Simulation summary

Q: What does r2SCAN give for the point defect Pt_Si in rhodium monosilicide (RhSi) in Pnma?
A: The Bader charge of Pt is -0.88 e, the magnetic moment of Pt is 0 μB, the relaxation volume is 6.0 Å³, the shortest Pt-Si distance is 2.41 Å and the shortest Pt-Rh distance is 2.62 Å.

Q: What does transition-state theory on r2SCAN+rVV10 give for an isolated Pt adatom at the B-type step (triangular microfacet) on Al(111) (remark: this method missed its lab check on barriers; the adatom is metastable, as it's lower once it enters or rearranges the surface; the prefactor is assumed, and may be tenfold off; only a scale, as the barrier is under 3 kT)?
A: The rate per path of hopping on the terrace (250 °C) is 1.7e+11 s⁻¹ and the rate per path of hopping on the terrace (400 °C) is 2.9e+11 s⁻¹.

Task: estimate the RPBE//r2SCAN+rVV10 result for the ligand transfer F* + HBr → Br* + HF, which hands Br to a top Al atom (originally bonded to 5 F) on alpha-AlF3 (01-12), 5-fold coordinated site (1.92 nm² supercell) (remark: not checked against measurements).
Answer: adsorption energy before reaction (negative if bound) -0.26 eV

Q: What does RPBE on rescaled rev-vdW-DF2 geometries give for Al-terminated NiAl(100) with one Ni atom 4.3 Å below the surface replaced by Zr (remark: the same calculation in rev-vdW-DF2 missed its lab check on pure metals; the clean slab may be magnetic)?
A: The substitution energy (Zr taken from solid Zr, Ni returned to ferromagnetic solid Ni) is 2.52 eV.